Calculated properties

formula	system	functional	remark	core-level Pt 4f7/2 binding-energy shift (relative to Pt bonded to 8 C in gaseous Pt(MeCp)Me3) [eV]
bare GaAs(110)	Pt atom (bonded to 4 C, and to As of the surface) of intact adsorbed Pt(MeCp)Me3, coverage 0.74 per nm²	HSE06 ΔSCF on r²SCAN+rVV10 geometries	not checked against measurements; partly dissociated, with a bond stretched by over 18%; less sure for a transition metal in a compound	-0.67